Ga2Al2N3As [Cm], -0.75% uniaxial strain along [001] by DFT-PBE => maximum first-shell As–neighbour separation r_max 2.306 Å, average transverse strain 0.192 %
Sn4AsF4Cl [Cm], at p = 1.5 GPa by rev-vdW-DF2 => maximum first-shell As–neighbour separation r_max 2.779 Å, (V − V_0)/V_0 -6.377 %
AsSI [Pnma], biaxial ε_∥ = -2%, (001) plane by r²SCAN+D3(BJ) => maximum first-shell As–neighbour separation r_max 2.533 Å, out-of-plane strain normal to (001) 1.481 %
In2Ga3AlAs6 [Cm], +1% uniaxial deformation along [100] by DFT-PBEsol => maximum first-shell As–neighbour separation r_max 2.636 Å, average transverse strain -0.220 %
As4S4TeSe [Imm2], -1.5% uniaxial deformation along [100] by r²SCAN+D3(BJ) => maximum first-shell As–neighbour separation r_max 2.485 Å, average transverse strain 0.016 %
Nb2AsP [Imm2], -1% uniaxial strain along [001] by DFT-PBE => maximum first-shell As–neighbour separation r_max 2.640 Å, average transverse strain 0.264 %
In4Ga4P5As3 [Cm], +1.6% uniaxial deformation along [010] by DFT-PBE => maximum first-shell As–neighbour separation r_max 2.636 Å, average transverse strain -0.385 %
GaAl2B2As5 [Imm2], -2% uniaxial deformation along [100] by DFT (r2SCAN) => maximum first-shell As–neighbour separation r_max 2.402 Å, average transverse strain 0.368 %
ordered GaAs0.25Sb0.75 [Cm], at p = 2 GPa by DFT (r2SCAN) => maximum first-shell As–neighbour separation r_max 2.507 Å, (V − V_0)/V_0 -3.190 %
TaNbAsP [Imm2], biaxial ε_∥ = -1%, (001) plane by DFT-PBE => maximum first-shell As–neighbour separation r_max 2.619 Å, out-of-plane strain normal to (001) 1.010 %
In5N2As3 [C2], -1% biaxial strain in the (001) plane by DFT-PBEsol => maximum first-shell As–neighbour separation r_max 2.642 Å, out-of-plane strain normal to (001) 0.989 %
Al4AsPSb2 [Pm], at p = 1.5 GPa by DFT-PBE => maximum first-shell As–neighbour separation r_max 2.495 Å, (V − V_0)/V_0 -2.355 %
Al2Ga4P3As3 [P1], -3% uniaxial deformation along [010] by DFT (r2SCAN) => maximum first-shell As–neighbour separation r_max 2.450 Å, average transverse strain 0.716 %
Mn2PAs [Pmn21], +3% biaxial strain in the (001) plane by DFT-PBEsol => maximum first-shell As–neighbour separation r_max 2.853 Å, out-of-plane strain normal to (001) -2.237 %
Ag3As [Pmm2], biaxial ε_∥ = -2%, (001) plane by DFT (r2SCAN) => maximum first-shell As–neighbour separation r_max 3.061 Å, out-of-plane strain normal to (001) 2.996 %
ordered TaAs0.5P0.5 [Imm2], biaxial ε_∥ = -2.25%, (001) plane by DFT-PBE => maximum first-shell As–neighbour separation r_max 2.615 Å, out-of-plane strain normal to (001) 2.343 %
Al3GaSb2As2 [Fmm2], biaxial ε_∥ = +0.8%, (001) plane by DFT-PBE => maximum first-shell As–neighbour separation r_max 2.555 Å, out-of-plane strain normal to (001) -0.738 %
Li3AsO4 [Pmn21] by DFT-PBEsol => maximum first-shell As–neighbour separation r_max 1.725 Å
Ga6As3PSb2 [P1], biaxial ε_∥ = +3%, (001) plane by DFT-PBEsol => maximum first-shell As–neighbour separation r_max 2.539 Å, out-of-plane strain normal to (001) -1.335 %